ThRu2Ge2(1 0 3) surface (I4/mmm) | DFT-r2SCAN | surface energy: 1.5 J/m^2
WN2(11-23) surface (P6422) | DFT-r2SCAN (remark: may be polar) | surface energy: 1.5 J/m^2
stannite Cu2CdGeTe4(1 1 0) surface | r2SCAN+rVV10 (remark: may be polar) | surface energy: 0.5 J/m^2
SrGa2O4(1 0 -1) surface (P21) | DFT-r2SCAN | surface energy: 1.2 J/m^2
Ca7V3N9(1 0 0) surface (P21/m) | DFT-r2SCAN | surface energy: 1.2 J/m^2
Li3LaPt2(3 1 1) surface (C2/m) | DFT-r2SCAN | surface energy: 0.8 J/m^2
Cs16ClF15(1 1 0) surface (Fm-3m) | DFT-r2SCAN (remark: perhaps lowered by a distortion) | surface energy: 0.2 J/m^2
SiCCl3F3(2 2 -1) surface (C2/m) | DFT-r2SCAN | surface energy: 0.0 J/m^2
ScTa2O6(02-21) surface (P321) | DFT-r2SCAN | surface energy: 1.2 J/m^2
YMgSn2(1 0 1) surface (I-42m) | DFT-r2SCAN | surface energy: 0.9 J/m^2
Cd2InSb5 (C2/m), (20-1) surface | RPBE (remark: perhaps lowered by a distortion) | surface energy: 0.1 J/m^2
MnPtZn2(2 2 1) surface (Fm-3m) | DFT-r2SCAN | surface energy: 1.5 J/m^2
RaIn2P2(21-30) surface (P63/mmc) | DFT-r2SCAN | surface energy: 0.6 J/m^2
Ca3WO6 (R3), (0001) surface | r2SCAN+rVV10 | surface energy: 1.2 J/m^2
HfPd3(1 1 1) surface (Pm-3m) | DFT-r2SCAN | surface energy: 1.7 J/m^2
BiAsO4 (I41/a), (114) surface | DFT-r2SCAN | surface energy: 0.6 J/m^2